First-principles data

Task: estimate the r2SCAN meta-GGA result for Ti$_{2}$FeRh (P4/mmm).
Answer: unscreened plasma energy of free electrons 4.36 eV, least unscreened plasma energy over polarisations 4.21 eV, lowest plasmon 13.00 eV, sunlight absorbed by an opaque piece 43 %, daylight through a 10 nm film 23 % and width of hyperbolic range 0.00 eV